Simulation summary

| crystal | space group | system | theory | remark | result |
|---|---|---|---|---|---|
| β-Si3N4 | - | C incorporated on the N sublattice (C_N), charge -1, Cs symmetry, atom: the defect's C, with 3 Si as neighbours | r2SCAN | - | on-site force constant along the stiffest axis (all other atoms fixed) 50.7 eV/Å²; middle eigenvalue of the on-site force-constant matrix with all other atoms held fixed 42.0 eV/Å²; lowest eigenvalue of the single-atom Hessian (all other atoms frozen) 6.65 eV/Å² |
| diamond-cubic Ge | - | B–Sn defect pair (B_Ge–Sn_Ge), at the measured lattice, charge -1, C3v symmetry, atom: the defect's B, with 3 Ge and 1 Sn as neighbours | r2SCAN | - | on-site force constant along the stiffest axis (all other atoms fixed) 11.5 eV/Å²; middle eigenvalue of the on-site force-constant matrix with all other atoms held fixed 11.5 eV/Å²; lowest eigenvalue of the single-atom Hessian (all other atoms frozen) 11.2 eV/Å² |
| monoclinic HfO2 | - | H–O defect pair (H_i–O_i), charge +1, at a 3-fold site of O, C1 symmetry, atom: the defect's O, with 1 O and 3 Hf as neighbours | r2SCAN | - | on-site force constant along the stiffest axis (all other atoms fixed) 26.0 eV/Å²; middle eigenvalue of the on-site force-constant matrix with all other atoms held fixed 11.6 eV/Å²; lowest eigenvalue of the single-atom Hessian (all other atoms frozen) 3.56 eV/Å² |
| alpha-Al2O3 | R-3c | C–Si defect pair (C_O–Si_Al), charge -3, C1 symmetry, atom: the defect's Si, with 1 C and 2 O as neighbours | r2SCAN | - | on-site force constant along the stiffest axis (all other atoms fixed) 44.5 eV/Å²; middle eigenvalue of the on-site force-constant matrix with all other atoms held fixed 23.3 eV/Å²; lowest eigenvalue of the single-atom Hessian (all other atoms frozen) 22.7 eV/Å² |
| InGaZnO4 | P2/m | Li on Zn's site next to interstitial H, Ga and Zn ordered in rows, charge 0, C1 symmetry, atom: the defect's Li, with 1 H and 5 O as neighbours | r2SCAN | - | on-site force constant along the stiffest axis (all other atoms fixed) 7.25 eV/Å²; middle eigenvalue of the on-site force-constant matrix with all other atoms held fixed 5.98 eV/Å²; lowest eigenvalue of the single-atom Hessian (all other atoms frozen) 1.81 eV/Å² |
| α-quartz SiO2 | P3221 | F on O's site next to interstitial F, charge 0, C1 symmetry, atom: the defect's F with the shorter distance to its nearest Si, with 1 Si as neighbours | r2SCAN | - | on-site force constant along the stiffest axis (all other atoms fixed) 39.1 eV/Å²; middle eigenvalue of the on-site force-constant matrix with all other atoms held fixed 5.59 eV/Å²; lowest eigenvalue of the single-atom Hessian (all other atoms frozen) 4.29 eV/Å² |
| β-Ga2O3 | - | C–C defect pair (C_O–C_O), charge -2, at a 3-fold site of O, Ci but nearly C2h symmetry, atom: one of the defect's two C, with 1 C and 3 Ga as neighbours | r2SCAN | - | on-site force constant along the stiffest axis (all other atoms fixed) 27.3 eV/Å²; middle eigenvalue of the on-site force-constant matrix with all other atoms held fixed 25.6 eV/Å²; lowest eigenvalue of the single-atom Hessian (all other atoms frozen) 23.3 eV/Å² |
| 4H-SiC | - | Ge–O defect pair (Ge_Si–O_C), 4H polytype, charge +2, C3v symmetry, atom: the defect's O, with 3 Si and 1 Ge as neighbours | r2SCAN | - | on-site force constant along the stiffest axis (all other atoms fixed) 9.93 eV/Å²; middle eigenvalue of the on-site force-constant matrix with all other atoms held fixed 9.75 eV/Å²; lowest eigenvalue of the single-atom Hessian (all other atoms frozen) 9.29 eV/Å² |
| monoclinic ZrO2 | P21/c | C on O's site next to Nb on Zr's site, charge -1, at a 4-fold site of O, C1 symmetry, atom: the defect's C, with 1 Nb, 3 Zr and 3 O as neighbours | r2SCAN | - | on-site force constant along the stiffest axis (all other atoms fixed) 30.2 eV/Å²; middle eigenvalue of the on-site force-constant matrix with all other atoms held fixed 15.8 eV/Å²; lowest eigenvalue of the single-atom Hessian (all other atoms frozen) 13.4 eV/Å² |
| molybdenite (MoS2) | P63/mmc | interstitial H atom (H_i), 2H polytype, at the measured lattice, charge -1, Cs symmetry, atom: the defect's H, with 1 S as neighbours | r2SCAN | - | on-site force constant along the stiffest axis (all other atoms fixed) 11.9 eV/Å²; middle eigenvalue of the on-site force-constant matrix with all other atoms held fixed 2.17 eV/Å²; lowest eigenvalue of the single-atom Hessian (all other atoms frozen) 1.55 eV/Å²; ΔZPE (H − D, harmonic approximation) 58 meV |
| diamond cubic Si | Fd-3m | Sb–N defect pair (Sb_Si–N_i), charge 0, Cs symmetry, atom: the defect's N, with 3 Si as neighbours | r2SCAN | - | on-site force constant along the stiffest axis (all other atoms fixed) 42.5 eV/Å²; middle eigenvalue of the on-site force-constant matrix with all other atoms held fixed 16.3 eV/Å²; lowest eigenvalue of the single-atom Hessian (all other atoms frozen) 3.08 eV/Å² |
| zincite (ZnO) | - | N–H defect pair (N_O–H_i), charge 0, Cs symmetry, atom: the defect's H, with 1 N as neighbours | r2SCAN | - | on-site force constant along the stiffest axis (all other atoms fixed) 37.7 eV/Å²; middle eigenvalue of the on-site force-constant matrix with all other atoms held fixed 2.28 eV/Å²; lowest eigenvalue of the single-atom Hessian (all other atoms frozen) 2.04 eV/Å²; ΔZPE (H − D, harmonic approximation) 83 meV |
| hexagonal GaN | - | P incorporated on the Ga sublattice (P_Ga), charge +2, C3v symmetry, atom: the defect's P, with 4 N as neighbours | r2SCAN | - | on-site force constant along the stiffest axis (all other atoms fixed) 37.2 eV/Å²; middle eigenvalue of the on-site force-constant matrix with all other atoms held fixed 36.8 eV/Å²; lowest eigenvalue of the single-atom Hessian (all other atoms frozen) 35.7 eV/Å² |
| 2H-AlN | - | interstitial C atom (C_i), charge -2, Cs symmetry, atom: the defect's C, with 1 N and 4 Al as neighbours | r2SCAN | - | on-site force constant along the stiffest axis (all other atoms fixed) 42.5 eV/Å²; middle eigenvalue of the on-site force-constant matrix with all other atoms held fixed 22.2 eV/Å²; lowest eigenvalue of the single-atom Hessian (all other atoms frozen) 17.9 eV/Å² |
| sinoite (Si2N2O) | - | F–H defect pair (F_O–H_i), charge -2, C1 symmetry, atom: the defect's F, with 1 Si as neighbours | r2SCAN | the structure may be metastable in r2SCAN | on-site force constant along the stiffest axis (all other atoms fixed) 15.9 eV/Å²; middle eigenvalue of the on-site force-constant matrix with all other atoms held fixed 6.17 eV/Å²; lowest eigenvalue of the single-atom Hessian (all other atoms frozen) 3.74 eV/Å² |
| rutile SnO2 | P42/mnm | O interstitial (O_i), charge +1, C1 but nearly C2 symmetry, atom: the defect's O, with 1 O and 2 Sn as neighbours | r2SCAN | - | on-site force constant along the stiffest axis (all other atoms fixed) 40.2 eV/Å²; middle eigenvalue of the on-site force-constant matrix with all other atoms held fixed 11.6 eV/Å²; lowest eigenvalue of the single-atom Hessian (all other atoms frozen) 2.07 eV/Å² |